Computed values

Ag$_{2}$Zn$_{2}$AlGaTe$_{6}$ (P1) | PET-OMAD-S+D3(BJ) (machine-learned potential) | bulk modulus K 53 GPa
MgRhCo$_{2}$C (magnesium rhodium cobalt carbide) (P4/mmm) | PBEsol | bulk modulus K 218 GPa